{"compound": "Zr4Se3S5", "space_group": "Cm", "method": "r²SCAN+D3(BJ)", "directionally averaged hole effective mass (harmonic mean) [m_0]": 0.323, "frequency of the highest optical mode at Γ in the computed cell [1/cm]": 333.2, "ΔE_mix vs. P63mc ZrS2 and P63mc ZrSe2 [meV/atom]": 2.731}